Computed values

According to DD-PBE0 on HSE06 geometries, interstitial O in MgO (charge +1, spin 1/2, about C2h symmetry, nucleus: Mg with 6 O at 1.97 to 2.12 Å, 2.12 Å from the atom with the most spin, mean of 2 alike) has a ²⁵Mg nuclear quadrupole coupling constant of 2.77 MHz and a spin-up minus spin-down electron count in the atom's Voronoi cell of 0.001 electrons.